Calculated properties

formula	space group	case	functional	electron affinity [eV]
Ga₂TeS	C2/m	free-standing 2D crystal, 2 monolayers	rVV10	4.58
Hf₂SSe₃	P2₁/m	free-standing 2D crystal, 1L nanosheet	r²SCAN+D3(BJ)	4.93
neptunium(III) iodide	Cmcm	free-standing 2D crystal, 1L nanosheet	HSE06+D3(BJ)	3.71
BiGdO₄	P2₁/c	(001)-oriented surface, 3.9 Å thick film	r2SCAN meta-GGA	5.81
AlGeTe₃	P-31m	free-standing 2D crystal, 2 monolayers	HSE06+D3	3.82
PoHgSe₂	C2/m	free-standing 2D crystal, 1L nanosheet	revTPSS	3.77
Hg₂NaKBr₆	R-3	(11-20)-oriented surface, 7.1 Å thick film	DFT-LDA	3.95
BiIrTh	F-43m	(110)-oriented surface, 12.0 Å thick film	HISS	3.56